Simulation summary

formula  space group  theory  remark  net magnetization [Bohr magnetons per atom]
copper selenophosphate  I-42m, No. 121  r²SCAN  -  0.00
Zr2Co2Zn  Immm  r2SCAN+rVV10  -  0.00
K<sub>2</sub>CdSnO<sub>4</sub>  C2, No. 5  r²SCAN  -  0.00
Ba<sub>4</sub>UN<sub>4</sub>  C2/m, No. 12  r²SCAN  the magnetic order is undecided  0.04
Na<sub>3</sub>CuTe<sub>2</sub>  Pnma, No. 62  r2SCAN+rVV10  -  0.00
Y<sub>3</sub>Pd<sub>2</sub>Si<sub>3</sub>  Cmcm, No. 63  r²SCAN  -  0.00
Tb2CuAl  P4/mmm  r²SCAN  4f moments left out  0.00
Ba<sub>3</sub>Ca<sub>3</sub>Sb<sub>2</sub>N<sub>2</sub>  P6<sub>3</sub>/mmc, No. 194  r2SCAN+rVV10  -  0.00
stillwellite-type NdSiBO<sub>5</sub>  P3<sub>1</sub>, No. 144  HSE06  4f moments left out  0.00
antiperovskite Y<sub>3</sub>AlC  -  r²SCAN  -  0.00
CdI2-type GeI2  P-3m1  rev-vdW-DF2  -  0.00
Fe<sub>13</sub>Co<sub>3</sub>  P4/mmm, No. 123  r²SCAN  -  2.48
Cd(C5H3O2N2)(N3)  P21/c  r2SCAN+D4  -  0.00
Ba2CuSi2O7  P-421m  r2SCAN+U  -  0.00
Ti3Co3Ga  Cmcm  r²SCAN  -  0.00
Ga<sub>4</sub>SnAs<sub>2</sub>Se  I-42m, No. 121  r2SCAN+rVV10  -  0.00
BeCdGe<sub>2</sub>Sb<sub>4</sub>  I-4, No. 82  r²SCAN  -  0.00
SnGeTe<sub>3</sub>  P-31m, No. 162  r2SCAN+rVV10  -  0.00
Bi3SbTe6  R-3m  r2SCAN+rVV10  -  0.00
Sc<sub>4</sub>ZrO  R-3m, No. 166  r²SCAN  -  0.00
AgCd<sub>2</sub>GaSe<sub>4</sub>  Cm, No. 8  r2SCAN+rVV10  -  0.00
magnesium germanium nitride  I-42d, No. 122  r²SCAN  -  0.00
Zn<sub>2</sub>Al<sub>3</sub>CrO<sub>8</sub>  R-3m, No. 166  r2SCAN+U  -  0.00
ZnAlSbTe  Pmm2, No. 25  r²SCAN  -  0.00